We ran DFT (PBE) on D022 VNi3 (at p = 8 GPa) and found that its product of resistivity and electron mean free path in the ab plane is 11.63 10⁻¹⁶ Ω m² and its ρλ figure of merit for c-axis transport is 11.83 10⁻¹⁶ Ω m².